Within r2SCAN+rVV10, the band of the antisymmetric B-H stretch of BH2 bonded to two Ge (one mode per cell) at the reacting site after the step B2H6(g) → BH3* + BH3(g) (at the two atoms of one dimer (bare Ge and bare Ge)) on otherwise H-covered Si(001)-2×1, with its top layer of Ge (2.4 nm² cell) (remark: not checked against measurements; this method's intensities are noisy on Si and Ge, and weak ones by twofold or more; the product may have lower forms) is found to have an absolute IR intensity A per cell (E-field perpendicular to the surface) of 0.0 km/mol.

the 8-formula-unit anatase TiO2 supercell with 1 Ce substituted for Ti (stress-free, space group Cmm2, the ideal anatase cell's axes a ≤ b) was studied in r2SCAN+rVV10 (remark: not checked against measurements; functionals give different space groups), where its lattice parameter a equals 3.769 angstrom, its b lattice parameter equals 3.848 angstrom, its c equals 10.085 angstrom and its V per formula unit equals 36.56 Å^3.

An N atom (bonded to 2 C and Si, and to Hf of the surface) of intact adsorbed trimethyl(pyrrolidino)silane on am-HfO2 with a surface OH concentration of 6.7 per nm² (coverage 0.84 per nm²) was studied in r2SCAN+rVV10 (remark: one small patch, and a learned potential made the glass), where its nitrogen–carbon bond length equals 1.49 angstrom, its nitrogen–silicon bond length equals 1.81 angstrom, its N–Hf bond length to the surface equals 2.68 angstrom and its z coordinate relative to the highest non-hydrogen atom of the slab without adsorbate equals -0.9 angstrom.

Within DFT-LDA, polar orthorhombic (Pca21) HfO2 with Si on 6.25% of the cation sites ((111) film at +2% biaxial strain, one quasi-random Hf30Si2O64 cell) (remark: not checked against measurements; the polar phase is strongly distorted) is found to have a lattice parameter a of 5.256 angstrom, a unit-cell parameter b of 4.979 angstrom and a lattice parameter c of 4.987 angstrom.

Ru interstitial in a-W2N (relaxed from the largest voids, mean over sites) was studied in PBEsol on r2SCAN geometries (remark: not checked against measurements; a learned potential made the glass), where its solution energy with bulk ruthenium as the reference state equals 0.27 eV.

A Ga atom (bonded to 5 O; 3.87 Å from the defect) at interstitial H (charge +1; as a hydroxyl; nearest metals Ga at 2.3 Å, Zn at 2.5 Å, Zn at 2.7 Å, In at 2.8 Å and In at 3.5 Å) in a-InGaZnO4 (cooling rate 270 K/ps) was studied in LAK on r2SCAN geometries (remark: such values missed their lab check; a learned potential made the glass; includes a lasting rearrangement of the glass), where its C_Q (e²qQ/h) of ⁷¹Ga equals -13.3 MHz.

an isolated neutral Mn–Ni atom pair (lowest electronic state found) was studied in scalar-relativistic r2SCAN, where its highest occupied one-electron energy level at an internuclear separation of 2 Å equals -3.25 eV.

Within LAK on r2SCAN geometries, a Zn atom (bonded to 5 O at 2.01 to 2.25 Å) in amorphous oxide with a metal composition of In:Ga:Zn = 1:3:2 (defect-free, quenched sample 4) (remark: such values missed their lab check; a learned potential made the glass; the sign means little, as η is near 1) is found to have a QCC C_Q for Zn-67 of 20.7 MHz.

An In atom (bonded to 5 O; 2.87 Å from the defect) at interstitial H (charge -1; as H on metal; nearest metals Ga at 1.8 Å, In at 1.8 Å, In at 2.9 Å, Ga at 3.0 Å and Ga at 3.3 Å) in amorphous indium gallium oxide with an atomic In:Ga ratio of 2:1 was studied in HSE06 on r2SCAN geometries (remark: such values missed their lab check, which had only other elements; a learned potential made the glass; usually not the lowest form at this charge), where its nuclear quadrupole interaction constant C_Q(¹¹⁵In) equals 286 MHz.

Within PBE0-D3(BJ), the gas-phase reaction GeMe3(OiPr) → GeMe3 + OiPr is found to have a length of the Ge-O bond to the dissociating ligand before dissociation of 1.789 angstrom, a total Wiberg-Mayer bond order to the dissociating ligand of 0.76, a compliance-based force constant of the bond that breaks of 356 N/m, a Σq_Bader over the atoms of the leaving ligand, reactant state of -0.67 e and a De (frozen fragment geometries) of 396 kJ/mol.

A full inhibitor layer of 1,2,4-triazole (bound by triazole + NH2* → C2H2N3* + NH3) on amorphous Si3N4, surface groups: 4.3 NH2/nm² + 4.3 NH/nm² (1.16 nm² cell, 3.4 molecules per nm²) was studied in r2SCAN+rVV10 (remark: one patch of a glass that a learned potential made; the slab has a lower form; this layer may not form), where its maximum pinhole diameter after loss of the most weakly bound molecule equals 4.9 angstrom, its surface coverage θ from the molecules' van der Waals radii equals 0.63, its diameter of the widest gap between adsorbed molecules equals 3.5 angstrom and its ⟨z_top⟩ of the adsorbed molecules relative to the surface equals 2.7 angstrom.

Cl atom loss from gaseous AlCl2Br to form AlClBr was studied in ωB97M-V//ωB97X-D3(BJ) (remark: not checked against measurements), where its bond dissociation energy at 0 K equals 4.97 eV.

gaseous SnH3Ph⁻ (doublet, anion of: trihydrido(phenyl)tin) was studied in ωB97X-D3(BJ) (remark: the ion is at best metastable), where its ZPVE equals 2.899 eV.

A nitrogen interstitial neighboring a nitrogen interstitial (N_i–N_i) in wurtzite gallium mononitride (charge +1, spin 1/2, about C1 symmetry, nucleus: N with 2 N at 1.34 to 1.40 Å and 1 Ga at 1.87 Å, part of the defect and with the most spin, mean of 2 alike) was studied in r2SCAN on HSE06 geometries (remark: in a test radical the isotropic part was over 25% off the all-electron value), where its isotropic part of the nitrogen-14 hyperfine tensor equals 31.1 MHz and its dipolar hyperfine coupling T of ¹⁴N (A∥ = A_iso + 2T) equals 22.6 MHz.

Within DD-PBE0, amorphous indium zinc oxide (In:Zn = 5:1 in atomic ratio) with interstitial hydrogen (174-atom sample no. 7) (remark: a learned potential made the glass; the activation energy is too high, to judge by measurements) is found to have an activation energy for long-range migration out of the deepest trap site, charge +1 of 1.34 eV.

Within ωB97X-D3(BJ), the ligand redistribution WOF4(g) + BH3(g) → WH(O)F3(g) + BH2F(g) is found to have a reaction entropy change ΔS at 298 K and a pressure of 1 bar of 29.6 J/(mol K) and a zero-point energy correction to the reaction enthalpy of 4.5 kJ/mol.

Within r2SCAN on r2SCAN+rVV10 geometries, a C atom (in C5MoO5; bonded to O and Mo; one of 2 alike) of reacted Mo(CO)6 (split into C5MoO5 (on Co) and CO (on Co)) on bare Co(0001) (coverage 1.19 per nm²) (remark: other products may be lower) is found to have a C Bader charge (ground state) of 0.94 e, an atoms-in-molecules (AIM) charge on C with the core vacancy present and its charge counted of 0.30 e, a ground-state spin moment localized on C of 0.00 Bohr magnetons, a C atomic spin moment (core-hole state) of -0.15 Bohr magnetons and a core-hole-induced increase in the adsorbate's Bader electron count (overestimates CT) of 0.92.

Within DD-RSH-CAM, the gold interstitial (Au_i) in m-zirconium(IV) oxide (remark: a lower state may be missing; spin-orbit coupling matters here, and is left out; the carriers may be the host's own; less sure for a partly filled d or f shell; this method missed its lab check) is found to have a (3+/+) CTL above the VBM of 2.87 eV, a (3+/+) CTL below the CBM of 3.42 eV, a (+/-) CTL above the VBM of 4.51 eV and a (+/-) CTL below the CBM of 1.78 eV.

Within scalar-relativistic Hartree-Fock, an isolated neutral Sn–Pt atom pair (lowest electronic state found, relative to the separate atoms) (remark: not checked against measurements) is found to have an interatomic potential at 0.9 Å of 498.8 eV and an interatomic potential at 1 Å of 317.8 eV.

Within transition-state theory on rev-vdW-DF2//r2SCAN+rVV10 (no better than guessing on published processes), the initial uptake of HfCl4 after the inhibitor acetic acid (100 Pa; a full layer wherever it stays) on amorphous MoO3 with 4.1 OH per nm² (a model of molybdenum's native oxide) versus amorphous SiO2 with 4.1 OH per nm² (precursor at 10 Pa) (remark: this method missed its lab check on sticking probabilities; first steps on ideal surfaces, not a film's selectivity; one patch of a glass that a learned potential made; the limits are for a further step that takes 1 s or no time; the slab has a lower form; this approach missed its lab check on selectivity; uptake on SiO2 may be too low; uptake on oxidised Mo is rough) is found to have a lower limit of log10 of the uptake rate on oxidised Mo over that on SiO2 at 150 °C of -0.9 and a log10 of the oxidized-Mo/SiO2 uptake rate ratio, upper limit, at 150 °C of 3.3.

Within optB88-vdW//r2SCAN+rVV10, the reaction [C4H7O2]* + HfCl4 → Cl* + [C4H7O2]HfCl3 at a full inhibitor layer of butanoic acid (bound by nPrCOOH + OH* → C4H7O2* + H2O; 3.4 per nm²), less one molecule per cell, on amorphous SiO2 film surface with an areal OH density of 4.1/nm² (1.45 nm² cell) (remark: not checked against measurements; a higher saddle may lie on the way; an unconfirmed saddle; one patch of a glass that a learned potential made; the slab has a lower form) is found to have a transition-state level, with the zero of energy at the separated reactants of 0.04 eV and a transition-state energy relative to the adsorbed state of 1.82 eV.

the aqueous cleavage of the Si-O bond of Si(OH)2-O in the ring Si(OH)2O(Si(OH)2O) (a cluster model of strained SiO2) by HF with H3O⁺ (3 further explicit waters, etchant at 1 mol/L, its parts already together, associative path) was studied in LC-ωPBE-D3(BJ)/SMD//B3LYP-D4 (remark: this method missed its lab check; the change with temperature is unreliable), where its base-10 logarithm of the per-bond Eyring rate in s⁻¹ at 80 °C and a pre-associated etchant concentration of 1 mol L⁻¹ equals 6.0.

Within ωB97M-V//ωB97X-D3(BJ), the gas-phase dissociation MgMeCl⁻ → MgCl⁻ + CH3 (remark: not checked against measurements) is found to have an energy of dissociation at 0 K of 1.59 eV.

Within r2SCAN with HSE06 band edges, interstitial Cr in 3C-SiC [F-43m] (remark: a lower state may be missing; such peaks were too low in GaN) is found to have a PL peak position for radiative electron capture by the +2 charge state of 1.07 eV.

Within r2SCAN+rVV10 on rescaled rev-vdW-DF2 geometries, S_Ni in FM Ni(111) (site depth 2.0 Å) (remark: the same calculation in rev-vdW-DF2 missed its lab check on pure metals) is found to have an E_sub (S vs. H2S(g) − H2(g), Ni vs. FM solid Ni) of 0.66 eV and an energy change on moving the impurity to this site from an equivalent site 4.0 Å below the surface of 0.12 eV.

Within PBE0-D3(BJ) on r2SCAN+rVV10 geometries, the reaction Si-O + HBr → Si-Br + H-O of one molecule with one Si-O bond in phosphosilicate glass with one P to eight Si (modelled as Si32P4O74) (at one 1.63 Å bond picked for a low transition state, with the attacked Si bonded to 4 O, and the leaving O to 2 Si at an angle of 127° to the bond) (remark: the glass is a bond-switching model) is found to have a computed HOMO–LUMO gap at Γ of the initial molecule-free cell of 7.93 eV, a computed reactant-state energy gap of the cell at the Gamma point (molecule alongside) of 6.87 eV, a computed transition-state band gap at Γ of 6.21 eV and a computed zone-center band gap of the reacted supercell of 7.19 eV.

Within binary-encounter-Bethe (BEB) theory on Hartree-Fock orbitals with an ωB97M-V threshold, gaseous MoBr (name: molybdenum monobromide) (remark: not checked against measurements; its ionization threshold is unsure; Hartree-Fock's electronic state may differ from DFT's) is found to have a k_ion (Maxwellian electrons, kBT = 2 eV) of 7.2e-16 m³/s, a k_ion (Maxwellian electrons, kBT = 3 eV) of 4.6e-15 m³/s, a k_ion (Maxwellian electrons, kBT = 5 eV) of 2.3e-14 m³/s and a k_ion (Maxwellian electrons, kBT = 10 eV) of 9.6e-14 m³/s.

the superlattice intrinsic stacking fault on (1 1 1) with displacement vector 1/3[-1 -1 2] in L12 Al3Li was studied in r2SCAN + Landauer transport (remark: this method missed its lab check on pure metals' clean boundaries), where its specific resistance (resistance × area) equals 0.349 fΩ m², its ⟨R⟩, average electron reflection probability equals 23.9 % and its Landauer conductance per unit cross-sectional area equals 0.6848 ×10¹⁵ S/m².

Within rev-vdW-DF2, Zn(acac) adsorbed on Ir(111) (acac: acetylacetonate) is found to have a total net Bader charge summed over the adsorbate atoms of 0.05 e, a ΔΦ_ads at an area of 1.03 nm² per adsorbate of -1.07 eV and a highest harmonic wavenumber of the adsorbate of 3042 cm⁻¹.

Within r2SCAN meta-GGA, Bi dissolved interstitially in low-k organosilicate glass (SiCOH) with two CH3 groups for every three Si (charge +1, Fermi level at mid-gap, mean over cells' lowest sites) (remark: not checked against measurements; the glass is a bond-switching model) is found to have a solution energy with bulk bismuth as the reference state of 2.79 eV and a solution energy (atomic Bi reference) of 0.51 eV.

An In atom (neighbours O at 2.13, 2.17, 2.17, 2.22, 2.24 and 2.38 Å; nearest metal Zn at 2.80 Å; 3.72 Å from the defect) at an O vacancy holding one H (charge 0; as H on metal; the missing O was bonded to 3 In and 1 Zn; nearest metals Zn at 1.6 Å, In at 2.1 Å, In at 2.2 Å, In at 3.6 Å and In at 3.6 Å) in amorphous oxide with a metal composition of In:Ga:Zn = 4:1:1 was studied in r2SCAN meta-GGA (remark: a learned potential made the glass; this form is never the stable one in HSE06), where its s contribution to the local spin moment in the PAW sphere equals 0.002 electrons, its p-orbital spin population in the atom's PAW sphere equals 0.001 electrons and its d contribution to the atomic spin moment inside the PAW sphere equals 0.001 electrons.

Within transition-state theory on r2SCAN+rVV10, the reaction HfCl4 → HfCl3* + Cl* on OH-terminated hexagonal La2O3(0001) at a coverage of 10.0 OH nm⁻² (1.20 nm² cell, gas at 10 Pa) (remark: this method missed its lab check on sticking probabilities; includes a rearrangement of the surface; other bonds change too; the slab has a lower form; the surface has many forms, and lower ones may exist) is found to have an Arrhenius activation energy of the surface reaction starting from the adsorbed state at 250 °C of 0.71 eV, a log10(A / s⁻¹) for the reaction from the adsorbed state at 250 °C of 12.9, a common logarithm of the forward reaction rate coefficient (per second, from the adsorbed state) at 250 °C of 6.0 and a log10 of the one-way (forward) rate per site in s⁻¹ at 250 °C, with no reverse reaction of 4.1.